First-principles data

Ni2ScAsO6 (space group R3) / r2SCAN+U and HSE06 / highest polar longitudinal optical phonon frequency: 738 cm^-1